DFT results

reaction Cu(iPr-amd)* → Cu* + iPr-amd* on Al/Cu-terminated θ-CuAl2(101), iPr-amd: N,N'-diisopropylacetamidinate; r²SCAN+rVV10//rev-vdW-DF2 (remark: the same calculation in rev-vdW-DF2 missed its lab check; the saddle has no imaginary mode on a rigid slab); forward activation barrier from the adsorbed reactant: 0.61 eV; transition-state energy referenced to the vapour-phase reactant: -4.52 eV
reaction Co(Me-amd)2* → Co(CH3NC(CH3)NCH2)(Me-amd)* + H* on Co/Si-terminated CoSi(100) precovered with 2.6 N(CH3)2 per nm², 1.56 nm² cell, Me-amd: N,N'-dimethylacetamidinate; optB88-vdW//rev-vdW-DF2 (remark: the same calculation in rev-vdW-DF2 missed its lab check on clean surfaces' barriers); forward activation barrier from the adsorbed reactant: 1.24 eV; transition-state energy referenced to the vapour-phase reactant: -1.65 eV
dissociation of adsorbed Si₃H₈ into adsorbed SiH₃SiHSiH₃ and adsorbed H on the Si-terminated (011) surface of IrSi (b < a < c setting) precovered with 8.9 Cl per nm², surface cell area 1.57 nm²; r²SCAN+rVV10//rev-vdW-DF2 (remark: the same calculation in rev-vdW-DF2 missed its lab check on clean surfaces' barriers); forward activation barrier from the adsorbed reactant: 0.63 eV
reaction Co(tmeda)Cl2* → Co(CH3N(CH3)CH2CHN(CH3)CH3)Cl2* + H* on Si-terminated CoSi2(111) precovered with 6.1 Co per nm², 1.49 nm² cell, tmeda: tetramethylethylenediamine; rev-vdW-DF2 (remark: this method missed its lab check on clean surfaces' barriers; an adsorbed state may be short-lived; the barrier may be too high, as the path starts above the reactants' lowest state); forward activation barrier from the adsorbed reactant: 1.25 eV
cleavage of one H atom from adsorbed CHC to form C2* and H* on the Sc/Si termination of ScSi(010) (axes chosen so that c < a < b); rev-vdW-DF2 (remark: this method missed its lab check); forward activation barrier from the adsorbed reactant: 0.83 eV
elementary step CHNH₂* + * → CHNH* + H* on Mo₅Si₃(110) with Si termination; RPBE//rev-vdW-DF2; forward activation barrier from the adsorbed reactant: 1.37 eV
CHCCHC_ad → 2 CHC_ad on Rh(100); optB88-vdW//rev-vdW-DF2 (remark: the same calculation in rev-vdW-DF2 missed its lab check); forward activation barrier from the adsorbed reactant: 0.99 eV
reaction HI* → H* + I* on Ru(0001) precovered with 1.9 chd per nm², 1.59 nm² cell, chd: 1,3-cyclohexadiene; r²SCAN+rVV10//rev-vdW-DF2 (remark: the same calculation in rev-vdW-DF2 missed its lab check on clean surfaces' barriers; the saddle is mainly another motion than the bond's breaking); forward activation barrier from the adsorbed reactant: 0.12 eV; activation energy of the reverse reaction from the separately adsorbed products: 2.53 eV